DFT results

Q: What does DFT-PBEsol give for a neutral Ca vacancy (next to 2 Au and 14 Zn) in Ca3Au2Zn9 [C2/m] (28-atom cell)?
A: The electronic DOS in a window of about ±0.4 eV centered on the Fermi energy is 0.396 states/eV per atom.

Q: What does DFT-r2SCAN give for Zr3Nb2N5 (100) [C2/m, No. 12] (18.4 Å slab)?
A: The surface energy σ is 2.51 J/m2.

Task: estimate the DFT (LDA) result for MgSc2Ge2 [P4/mbm] (remark: doubtful: it includes the strain energy of another functional's geometry).
Answer: heat of formation -0.75 eV atom⁻¹

Q: What does DFT-r2SCAN give for Nb substituting for Co in delafossite PdCoO2 [R-3m] (14.3% Nb) (remark: doubtful: the average over energy may be far from the value at the Fermi level itself, and can even change the other way)?
A: The electronic DOS in a window of about ±0.4 eV centered on the Fermi energy is 0.379 states/eV per atom.